First-principles data

Cu3SbSe4 in I-42m / DFT (LDA) / density of states within about 0.4 eV of the Fermi level 0.374 states/eV per atom
GaAl7Sb8 in P3m1, Sn substituting for Al (site 3 of 7), 1 in 21 / DFT-PBEsol / substitution energy 0.85 eV
Ti2TeSe6, sheet / DFT-PBEsol / ionization potential 5.35 eV
Sr$_{2}$OBr$_{2}$ in Ibam, Cl$_{O}$ center, 1 in 6 / hybrid DFT (HSE06) / calculated widest gap near the Fermi level 4.591 eV / calculated gap between filled and empty levels 0.000 eV
BeGeN2 in I-42d, (110) surface, 8.9 Å film / OFR2 (remark: doubtful: it includes the strain energy of another functional's geometry) / surface energy 2.31 J/m2
MgNiSi (100) surface in P4/nmm, 7.7 Å film / hybrid DFT (HSE06) (remark: doubtful: it includes the strain energy of another functional's geometry) / surface energy 1.25 J/m2
Ti$_{4}$NbAl$_{11}$ in P4mm, V$_{Al}$ (q = 0) center (site 4 of 7), 64-atom cell / DFT (r2SCAN) / mean outward shift of the defect site's first shell of neighbours -0.029 Å / largest shift of a host atom 0.090 Å
W$_{4}$Se$_{5}$Te$_{3}$ in P3m1 / vdW-DF-C09 (remark: doubtful: it includes the strain energy of another functional's geometry) / formation energy -0.27 eV/atom
Ca$_{2}$AgO$_{6}$I in R3, Li$_{i}$ (q = 0) center, 30-atom cell, from the pure elements / DFT (LDA) (remark: doubtful: it includes the strain energy of another functional's geometry) / formation energy -1.88 eV
Li$_{2}$BaGeO$_{4}$ (100) surface in I$\bar{4}$2m, 13.4 Å film / DFT-PBEsol / surface energy 0.83 J/m2
Sr2Zn3InAl4 in P-4m2 / WC / density of states within about 0.4 eV of the Fermi level 0.323 states/eV per atom
Ti3In in Pmmn / PBEsol+DMFT / largest lasting moment of a d shell in the paramagnet 0.232 μB / largest instantaneous moment of a d shell 1.689 μB / mass enhancement of the quasiparticles 1.283
lithium niobate-type MgTiO$_{3}$, Sb$_{Ti}$ center, 1 in 8 / DFT-PBEsol / substitution energy 6.02 eV
Zr$_{2}$Si in I4/mcm, Cr$_{Zr}$ center, 25% Cr / DFT (r2SCAN) / density of states within about 0.4 eV of the Fermi level 0.589 states/eV per atom / spin polarisation near the Fermi level 22.72 % / net spin moment of the cell 1.877 μB / largest spin moment on one atom 3.302 μB
InAl$_{3}$GaSb$_{5}$ in Cm / GW (G0W0 from r2SCAN) / calculated band gap 1.48 eV
D022 NbAl$_{3}$, V$_{Nb}$ (q = 0) center, 36-atom cell, Nb-rich / hybrid DFT (HSE06) (remark: doubtful: it includes the strain energy of another functional's geometry) / formation energy 3.10 eV
KNaPdSe$_{2}$ (110) surface in Cmc2$_{1}$, 10.7 Å film / HISS / ionization potential 3.93 eV
BaAg$_{2}$VSe$_{4}$ in I222 / DFT (r2SCAN) / density of states within about 0.4 eV of the Fermi level 0.280 states/eV per atom / spin polarisation near the Fermi level 81.87 % / largest spin moment on one atom 1.281 μB
NiCu2Sn4 in C2/m / DFT (r2SCAN) / shortest distance between two atoms 2.537 Å
Mn3Ga in P21/m / DFT (r2SCAN) (remark: doubtful: the cell isn't fully relaxed) / density of states within about 0.4 eV of the Fermi level 0.748 states/eV per atom / spin polarisation near the Fermi level 2.25 % / largest spin moment on one atom 3.727 μB [experiment: Mn3Ga (D0_22, I4/mmm): ordered moment 3.29 μB (for Mn, 2b site, total magnitude, tilted 21 deg from c-axis, neutron diffraction)]
cubic spinel ZnGa$_{2}$O$_{4}$, Ca$_{Zn}$ center, 1 in 8 / r2SCAN0+SOC / calculated widest gap near the Fermi level 5.529 eV / calculated gap between filled and empty levels 5.529 eV
Ga$_{4}$BNP$_{4}$ (010) surface in Cm, 7.2 Å film / HSE03 / ionization potential 5.55 eV
Ag4CuZn5 in P4/mmm, (110) surface, 4.2 Å film / DFT (r2SCAN) / calculated band gap 0.00 eV
Y$_{2}$Ag in P$\bar{6}$2m / PET-OMat-S (machine-learned potential) / formation energy -0.18 eV/atom